1. SiO2(101) (α-cristobalite, single SiOH: 4.9 nm⁻²), O atom (in C4H10AlO4; bonded to C and O; accepting an H bond from O) of the adsorbed product of the step O-AlMe(OiPr)* + O3 → O-Al(OiPr)(OOOMe)* (earlier: AlMe2(OiPr) monomer binds at O-H and loses Me as CH4), 0.61 nm⁻² coverage: HSE06 ΔSCF on r²SCAN+rVV10 geometries (remark: its lab check passed, but had no case like this; the product may have lower forms; less sure, as electrons probably drifted into a level that the hole pulls down) O 1s binding energy (referenced to the vacuum level of the adsorbate-free surface, calibrated to one measured line) 539.76 eV, O 1s BE shift from the substrate signal 1.81 eV